DFT results

compound	symmetry	case	theory	remark	result
clean GaAs(001)-c(4×4)β	-	reaction Si2H6(g) → SiH3* + SiH3* (dissociative adsorption) at the two atoms of one dimer (bare As and bare As), the dimer is the middle one of its block, 1.28 nm² cell	rev-vdW-DF2//r²SCAN+rVV10	not checked against measurements	precursor-state adsorption energy before reaction (negative = bound) -0.32 eV
Ge	Fd-3m, cubic	(111) ISF, normal strain of +3% across the plane (positive = tensile), σ_⊥ held at the resulting value and its work included	r2SCAN meta-GGA	not checked against measurements	planar fault energy 62.9 mJ/m²
scandium-doped GaN, hexagonal BN-like polymorph with planarity enforced, 41.7% cation-site doping	-	film constrained in plane to the (0001) net of the wurtzite phase, equibiaxial strain -1%, alloy modeled by one Ga28Sc20N48 SQS	r²SCAN+rVV10	-	mean Bader net atomic charge on gallium 1.67 e; mean Bader net atomic charge on scandium 1.87 e; mean Bader net atomic charge on nitrogen -1.75 e
Mo(110)/a-Al2O3/Mo(110) MIM structure with 6.2 added oxygen atoms per nm²	-	O atom (bonded to 2 Al at 1.69 to 1.72 Å with an angle of 141°; 2.5 Å from the defect's centre; 2.6 Å into the amorphous Al2O3 from the electrode's outer plane) at a Mo vacancy (0.3 Å outside the electrode's outer plane) in a stack	LAK ΔSCF on r²SCAN geometries	atoms' shifts narrowly missed their lab check; one small model of the interface; the stack has a lower, rebuilt form; the oxide's binding energies are probably too high	XPS binding energy of O 1s with respect to the Fermi level, calibrated to a single experimental line 530.25 eV
the gas-phase dissociative electron attachment e⁻ + WOCl4(NHMe2) → WOCl4⁻ + HNMe2	-	-	r²SCAN-D4//ωB97X-D3(BJ)	not checked against measurements	thermodynamic threshold (T = 0 K) -2.37 eV
4H-SiC	-	Bi dopant on a C site, 4H structure, h site of the C sublattice, defect charge +1, 1 × 10^20 defects per cm³, scattering by free carriers omitted, mean over directions	HSE06 (partly with r²SCAN force constants) + T-matrix and Boltzmann transport	the same calculation in r2SCAN missed its lab check on dopants that give free carriers; the defect's scattering is probably a little low; from a small supercell, whose images affect the defect strongly	lattice contribution to the thermal conductivity at 200 K 161 W/(m·K); lattice contribution to the thermal conductivity at 400 K 105 W/(m·K); lattice contribution to the thermal conductivity at 600 K 80.0 W/(m·K)
a free-standing (100) film of 8 cation layers cut from polar orthorhombic (Pca21) HfO2	-	polar axis c, with 2 × (O replaced by 2 F) on each face per 25 Å² cell	HSE06 on r²SCAN+rVV10 geometries	not checked against measurements; the k-mesh can miss a band edge	ionisation potential averaged over the two faces 10.41 eV; depth of the conduction band minimum below the vacuum level, averaged over both faces 4.20 eV; theoretical bandgap energy (counting any surface states) 6.2 eV
tetragonal SnO2 (P42/mnm) with 4.17% of the Sn atoms replaced by Pb (1.1×10²¹ cm⁻³)	-	non-SOC calculation, ordered array of neutral impurities, host at its undoped r2SCAN lattice constants	r2SCAN meta-GGA	not checked against measurements	ratio of free-carrier concentration in the host bands to dopant concentration 0.00
amorphous SiO2 surface with an OH density of 4.1 nm⁻²	-	bis(cyclopentadienyl)dimethylhafnium adsorbed on a full inhibitor layer of butylphosphonic acid (bound by BuPO3H2 + OH* → PC4H10O3* + H2O; 3.4 per nm²), A = 1.45 nm² per cell	transition-state theory on rev-vdW-DF2//r²SCAN+rVV10	not checked against measurements; one patch of a glass that a learned potential made; the slab has a lower form; with estimated vibrations	Arrhenius activation energy for molecular desorption (250 °C) 0.55 eV; decadic logarithm of the molecular desorption rate constant in s⁻¹ at 150 °C 11.2; decadic logarithm of the molecular desorption rate constant in s⁻¹ at 250 °C 12.5
CF3 on unpassivated, bare Cu(111)	-	undissociated, 1.14 molecules/nm²	r²SCAN+rVV10	-	minimum C-Cu distance between adsorbate C and surface Cu 1.97 Å; largest Δr(C–F) upon adsorption 0.050 Å
cyclo[CCH2CH2CHCHCH2CHCH]_ad + O_ad → cyclo[CCCH2CH2CHCHCH2CH]_ad + OH_ad on the (211) surface of Rh	-	-	RPBE//rev-vdW-DF2	-	barrier height from the separately adsorbed reactants 1.59 eV
NiSi2 (fluorite, C1), Σ11 (113)[1-10] symmetric tilt GB, As on Si site	-	replacing Si at the most compressed boundary site, coverage of one solute atom per 0.72 nm²	r2SCAN meta-GGA	not checked against measurements	segregation energy relative to a substitutional site in bulk NiSi2 (negative = favorable segregation) 0.12 eV